{"compound": "an O vacancy with 2 N in place of 2 O beside it near the interface of amorphous HfO2 on amorphous InGaZn4O7", "system": "0.6 Å into the amorphous InGaZn4O7 from interface 1", "method": "r2SCAN", "remark": "one site in one model; one charge is only metastable; the glass itself may hold the carrier; the defect moves or rebonds away from this site; includes a wider rearrangement of the stack; the same calculation in HSE06 missed its lab check", "defect level (+2/+1) above EV of a-InGaZn4O7 [eV]": 1.95, "defect level (+2/0) above EV of a-InGaZn4O7 [eV]": 1.34}
{"compound": "Ni at a Σ = 19 (116)[1-10] symmetric tilt GB in body-centred cubic Mo", "system": "one solute per 0.61 nm² of boundary area", "method": "PBEsol", "remark": "the same calculation in r2SCAN missed its lab check", "E_seg at the most favorable segregation site, relative to a substitutional site in bulk Mo (negative if bound) [eV]": -1.71}